Simulation summary

At the RPBE level, Hf4Sn2SiGeO16 in P-4m2 (remark: doubtful: it includes the strain energy of another functional's geometry) shows a formation energy referenced to the I-4m2 phases of Hf2SnSiO8 and Hf2SnGeO8 of 1.437 meV/atom.